Q: What does r²SCAN ΔSCF give for an O atom (neighbours Ga at 1.83 Å (which has 3 O), In at 2.03 Å (5 O), Zn at 2.10 Å (4 O); 3.14 Å from the defect) at an O vacancy (charge 0; the missing O was bonded to 1 In, 1 Ga and 1 Zn; nearest metals In at 1.6 Å, Ga at 1.7 Å, Zn at 1.8 Å, In at 3.7 Å and Zn at 4.0 Å) in InGaZnO4 (amorphous, low density, 4.75 g/cm³) (remark: not checked against measurements; a learned potential made the glass)?
A: The O 1s BE shift vs. mean O BE of the defect-free film is -0.46 eV.